Formula	Symmetry	System	Method	Remark	E_f [eV]
BaSrZn2	R3m	V_Zn× (site 1 of 2), 28-atom cell, from the pure elements	SOGGA	doubtful: it includes the strain energy of another functional's geometry	0.9
SrLaAgSe3	C2/m	Ag_La×, 36-atom cell, from the pure elements	HSE06	doubtful: it includes the strain energy of another functional's geometry	7.0